Crystal; Symmetry; System; Method; Remark; Result
CdSe; P42/mnm; +2.4% shear strain between [110] and [001]; r²SCAN; -; "E_strained − E_unstrained 0.620 meV per atom; shear stress 0.272 GPa"
tetragonal Ga3BSb4; P-4m2; -; optB88-vdW; without LO-TO splitting; highest-frequency Γ mode without LO–TO splitting 461 cm⁻¹
tetragonal SrCaLa2Pt; P4/mmm; -; vdW-DF-cx; -; DOS within ~0.2 eV of E_F 1.073 states/eV per atom
cubic Ag7Si; Fm-3m; -; HSE; -; calculated E_gap 0.00 eV
CaCuMnGe2; I-4m2; -; LDA; -; magnetic moment 0.46 μ_B/atom
rhombohedral Y2CS; R3m; -2.25% biaxial strain in (11-20), no Poisson relaxation; PET-OMAD-S (machine-learned potential); -; "E_strained − E_unstrained 16.01 meV per atom; mean biaxial stress (tension positive) -6.479 GPa"
tetragonal VRh2Ga; P4/mmm; -; optB88-vdW; -; "DOS within ~0.2 eV of E_F 0.646 states/eV per atom; average Fermi velocity 4.589 10⁵ m/s"
trigonal Nb3VSi2C2; P3m1; -; GGA-PBEsol; -; "elastic stiffness coefficient c33 322.4 GPa; elastic stiffness coefficient c44 195.1 GPa; Poisson's ratio ν_H in the Hill approximation 0.280; longitudinal wave velocity of the polycrystalline aggregate 7.517 km/s; polycrystalline transverse sound velocity 4.157 km/s; Θ_D (elastic) 586.2 K"